Within DFT-r2SCAN, Pd2Co3Fe5 (P4/mmm, no. 123) is found to have a magnetization M of 2.2 Bohr magnetons per atom.
Ni3Fe2Mn (P4/nmm, no. 129) was studied in DFT-PBEsol, where its magnetization M equals 1.4 Bohr magnetons per atom.
Within DFT-r2SCAN, CoBaO3 (Cmcm, no. 63) is found to have a magnetization M of 0.6 Bohr magnetons per atom.
Within DFT-PBEsol, Pt4Co3W2 (C2/m, no. 12) is found to have a magnetization M of 0.3 Bohr magnetons per atom.
the Co4IrRu (010) surface (Amm2, no. 38) (5.2 Å thick) was studied in DFT-PBEsol, where its magnetization M equals 1.2 Bohr magnetons per atom.
Within HISS, the NiPt5 (10-10) surface (P-62m, no. 189) (8.1 Å thick) is found to have a magnetization M of 0.7 Bohr magnetons per atom.
CuMnLi14O9 (P3, no. 143) was studied in DFT-r2SCAN (remark: doubtful: the run may have ended in a false, metastable or unconverged electronic or spin state), where its magnetization M equals 0.2 Bohr magnetons per atom.
the PtRhFeMg (110) surface (F-43m, no. 216) (4.3 Å thick) was studied in HISS (remark: doubtful: the cells may be in different spin or electronic states, so their differences needn't come from the stated change), where its magnetization M equals 1.2 Bohr magnetons per atom.